At the r2SCAN+rVV10 level, non-polar orthorhombic HfO2 (space group Pbcn) doped with 12.5 cat.% Al and charge-balanced by oxygen vacancies on 3.12% of oxygen sites (lattice-matched to the polar phase's (001) plane under 0% biaxial strain, own minimum-energy orientation, cation disorder from a single Hf28Al4O62 SQS) shows a volume per cation site of 36.03 Å³ and an average in-plane stress (positive = tensile, negative = compressive) of 6.3 GPa. According to r2SCAN+rVV10, polar o-ZrO2 with 6.25% of the cations replaced by Ca and 3.12% of the O sites left vacant as compensation ((001) thin film, in-plane biaxial strain +2%, one Zr30Ca2O62 quasirandom supercell, homogeneous ferroelectric switching along the polar/spacer layer-exchange path) (remark: the polar phase is strongly distorted) has a transition-state cell volume normalised by the number of cation sites of 35.07 Å³ and a theoretical band gap E_g (at the transition state) of 4.13 eV. At the r2SCAN+rVV10 level, cubic zinc-blende BeO with 16.7% of the cations substituted by Zn (zero external stress, random alloy modelled by one Be40Zn8O48 SQS) shows a volume per cation site of 15.04 Å³. According to r2SCAN+rVV10, Ca-Si co-doped wurtzite AlN with 16.7% Ca and 16.7% Si on the cation sites ((0001) film, equibiaxial strain 0%, one SQS realization (Al32Ca8Si8N48), lowest unconstrained path found for polarization switching in 48 f.u.) has a transition-state cell volume normalised by the number of cation sites of 22.52 Å³, a transition-state c/a ratio of 1.617 and a theoretical band gap E_g (at the transition state) of 2.79 eV. At the r2SCAN+rVV10 level, rock salt Al0.67Sc0.33N with As on 8.33% of the anion sites (zero external stress, random alloy modelled by one Al32Sc16N44As4 SQS) shows a volume per cation site of 20.59 Å³. According to r2SCAN+rVV10, cubic zinc-blende ZnS with 33.3% of the cations substituted by Mg (zero external stress, random alloy modelled by one Zn32Mg16S48 SQS) has a volume per cation site of 40.73 Å³. According to r2SCAN+rVV10, polar orthorhombic (Pca21) HfO2 with Gd on 6.25% of the cation sites and F on 3.12% of the anion sites (stress-free, one quasi-random Hf30Gd2O62F2 cell, lowest unconstrained path found for polarization reversal in 32 formula units) (remark: 4f levels left out) has a transition-state cell volume normalised by the number of cation sites of 33.41 Å³ and a theoretical band gap E_g (at the transition state) of 4.86 eV. According to r2SCAN+rVV10, Mg-Ti co-doped h-BN-like AlN (16.7% Mg, 16.7% Ti of cation sites), constrained to be planar (in-plane lattice fixed to that of wurtzite (0001) at +1% biaxial strain, one Al32Mg8Ti8N48 special quasirandom structure) has a volume per cation site of 19.55 Å³, a c/a lattice parameter ratio of 1.355 and an average in-plane stress (positive = tensile, negative = compressive) of -22.9 GPa. At the r2SCAN+rVV10 level, Ce-doped polar orthorhombic ZrO2 (Pca2₁) with Ce on 12.5% of cation sites (biaxially strained (+2%) (111) film, single Zr28Ce4O64 SQS, coherent polarization reversal through the tetragonal structure) shows a transition-state cell volume normalised by the number of cation sites of 35.45 Å³ and a theoretical band gap E_g (at the transition state) of 2.42 eV. According to r2SCAN+rVV10, antipolar orthorhombic (Pbca) HfO2 with La on 12.5% of the cation sites and compensating vacancies on 3.12% of the O sites (clamped to the polar phase's (001) plane at 0% biaxial strain, in its own lowest orientation, one quasi-random Hf28La4O62 cell) has a volume per cation site of 34.44 Å³ and an average in-plane stress (positive = tensile, negative = compressive) of 1.1 GPa. At the r2SCAN+rVV10 level, polar o-Hf0.5Zr0.5O2 with 3.12% of the cations replaced by Zn and 1.56% of the O sites left vacant as compensation ((001) thin film, in-plane biaxial strain 0%, one Zr16Hf15ZnO63 quasirandom supercell, homogeneous ferroelectric switching along the polar/spacer layer-exchange path) shows a transition-state cell volume normalised by the number of cation sites of 33.58 Å³ and a theoretical band gap E_g (at the transition state) of 4.28 eV. At the r2SCAN+rVV10 level, layered hexagonal (held flat) GaN with Mg on 8.33% of the cation sites and Si on 8.33% of the cation sites (clamped to the wurtzite phase's (0001) plane at +2% biaxial strain, one quasi-random Ga40Mg4Si4N48 cell) shows a volume per cation site of 21.62 Å³, a c/a lattice parameter ratio of 1.478 and an average in-plane stress (positive = tensile, negative = compressive) of -9.3 GPa. At the r2SCAN+rVV10 level, layered hexagonal phase of ZnO with yttrium on 12.5% of the cation sites and a compensating cation-vacancy concentration of 6.25% of those sites, constrained to stay flat (zero external stress, random alloy modelled by one Zn39Y6O48 SQS) shows a volume per cation site of 22.97 Å³ and a c/a lattice parameter ratio of 1.290. According to r2SCAN+rVV10, polar o-ZrO2 with 6.25% of the cations replaced by Nd and 1.56% of the O sites left vacant as compensation (biaxially strained (+2%) (111) film, single Zr30Nd2O63 SQS, coherent polarization reversal through the tetragonal structure) (remark: the tetragonal structure is distorted; 4f levels left out) has a transition-state cell volume normalised by the number of cation sites of 35.08 Å³ and a theoretical band gap E_g (at the transition state) of 3.83 eV.